Simulation summary

| formula | system | functional | remark | number of contacts per unit area between film O and electrode Ru atoms [per nm²] | d$_{min}$(O_film–Ru_electrode) [Å] | average O(film)–Ru(electrode) contact distance [Å] | number of contacts per unit area between film Hf and electrode O atoms [per nm²] | d$_{min}$(Hf_film–O_electrode) [Å] | average Hf(film)–O(electrode) contact distance [Å] |
|---|---|---|---|---|---|---|---|---|---|
| a shorted capacitor of monoclinic (P21/c) HfO2 (001) between O-ended RuO2(100) electrodes | 8 cation planes thick, clamped to the polar phase's lattice, twofold axis a along the polar phase's long axis, rutile RuO2 strained to fit the film, single domain, at the wider of its two interfaces | r2SCAN+rVV10 | not checked against measurements; an electrode reconstructed; an interface reacted; the film reconstructed here | 6.4 | 1.88 | 1.99 | 10.2 | 2.08 | 2.26 |